Formula & Symmetry & System & Functional & Remark & Result \\
\hline
WPtCu & P4/nmm & (100) surface, 5.5 Å slab & BEEF-vdW & - & density of electronic states g(E) within roughly 0.2 eV on either side of the Fermi level 0.638 states/eV per atom \\
Hf₂VGe₂ & P4/mbm & - & LDA & - & calculated E_gap 0.00 eV \\
Mg₈Ag₆AlGa & I4/mmm & - & r2SCAN & doubtful: the cell and its end members may not have kept one structure & mixing energy relative to Mg₄Ag₃Ga and Mg₄Ag₃Al in the P4/mmm structure 2.097 meV atom⁻¹ \\
A15 Mo₃Ge & Pm-3n & W(Mo), doped with 4.17% tungsten & HISS & - & density of electronic states g(E) within roughly 0.4 eV on either side of the Fermi level 0.373 states/eV per atom \\
RbCuCl3 & I4/mmm & (100) surface, 10.2 Å film & r2SCAN & doubtful: the k-mesh, or the interpolation on it, may be too coarse & ionization potential (IP) 6.36 eV \\
NiAs-type TiSe & - & (11-20) surface, 10.1 Å slab & HSE06 & - & density of electronic states g(E) within roughly 0.2 eV on either side of the Fermi level 0.339 states/eV per atom \\
NbW3S7Se & Cm & sheet, 1 layer & r2SCAN+D3(BJ) & - & density of electronic states g(E) within roughly 0.2 eV on either side of the Fermi level 0.265 states/eV per atom \\
InAl₂Sb₃ & Cc & (010) surface, 20.0 Å slab & r2SCAN+D3(BJ) & - & surface energy per unit area 0.68 J/m² \\
IrRhCoAl3 & P4mm & - & r2SCAN & - & net spin moment 0.07 Bohr magnetons per atom \\
MnCu₃Al₄ & P4/mmm & (110) surface, 10.3 Å slab & r2SCAN & - & spin polarization P close to the Fermi level -14.53 %; largest on-site spin moment 3.827 μ_B \\
La6Cu3Zn10In2Ga9 & P2 & close pair & PBEsol & doubtful: the average over energy may be far from the value at the Fermi level itself, and can even change the other way & density of electronic states g(E) within roughly 0.4 eV on either side of the Fermi level 0.397 states/eV per atom \\
Fe₄Pt₄Ni & I4/mmm & (110) surface, 11.4 Å slab & HSE06 & - & calculated E_gap 0.00 eV \\
Zr₄PtAg & P4/mmm & Ag(Zr)⁰ (14-fold site), 24-atom cell, μi = μi(pure element) & r2SCAN & - & E_form 1.04 eV \\
Sr₂Ir₄ZnSn₃ & P-4m2 & V(Ir)⁰ (site 2 of 3), 30-atom cell, μi = μi(pure element) & HSE06 & doubtful: it includes the strain energy of another functional's geometry & E_form 1.02 eV \\
Cs2HgClBr3 & Immm & (100) surface, 10.9 Å film & HISS+SOC & - & calculated minimum direct band gap 3.512 eV \\
MnCo₂Fe₃ & P-3m1 & - & PBEsol & - & density of electronic states g(E) within roughly 0.4 eV on either side of the Fermi level 1.111 states/eV per atom; spin polarization P close to the Fermi level 7.98 %; largest on-site spin moment 2.545 μ_B; spin-orbit-induced magnetic anisotropy energy (positive for an easy axis) -0.011 meV atom⁻¹; magnetocrystalline anisotropy energy density (positive for an easy axis) -0.157 MJ/m³; mL (most magnetic element) 0.050 μ_B \\